First-principles data

Compound, Symmetry, Case, Theory, Average DOS within approximately ±0.2 eV of the Fermi level [states/eV per atom]
LaRhNiAl2, P4/nmm, -, r2SCAN+rVV10, 0.579
Ni2TiSi3, I4/mmm, "(101) face, 7.3 Å film", GGA-PBEsol, 0.504